{"formula": "Au-Cu compound AuCu", "sg": "Pm-3m", "case": "(110) surface plane, 10.8 Å thin film", "xc": "r²SCAN+SOC", "average DOS within approximately ±0.2 eV of the Fermi level [states/eV per atom]": 0.315}
{"formula": "yttrium palladium germanide (Y2PdGe)", "sg": "P2_1/m", "xc": "PBEsol", "bulk modulus B_0 [GPa]": 88}
{"formula": "ordered Al0.6In0.4P0.6Sb0.4", "sg": "Imm2", "xc": "HSE06", "computed energy gap [eV]": 1.46}
{"formula": "Al7As2Sb5", "sg": "P1", "case": "neutral Sb antisite on the Al site (site 7 of 7), 42-atom supercell", "xc": "LDA", "computed energy gap between occupied and unoccupied states [eV]": 0.000}
{"formula": "magnesium copper germanide (Mg2Cu3Ge)", "sg": "P6_3/mmc", "case": "Cu-site Ni, on 1 of 18 sublattice sites", "xc": "PBEsol", "substitution energy E_sub [eV]": -0.37}
{"formula": "Ca2Sc2Sb2P(100) surface", "sg": "I4/mmm", "case": "4.8 Å thin film", "xc": "PBEsol", "average DOS within approximately ±0.2 eV of the Fermi level [states/eV per atom]": 0.856}
{"formula": "Sr-Mg-Sn compound SrMg2Sn2", "sg": "P4/nmm", "case": "neutral Sr self-interstitial, 30-atom supercell", "xc": "HISS", "average DOS within approximately ±0.4 eV of the Fermi level [states/eV per atom]": 0.120}
{"formula": "barium manganese rhodium phosphide (BaMnRhP2)", "sg": "I-4m2", "xc": "r²SCAN", "remark": "without LO-TO splitting", "highest phonon wavenumber at q = 0 (without LO–TO splitting) [1/cm]": 397}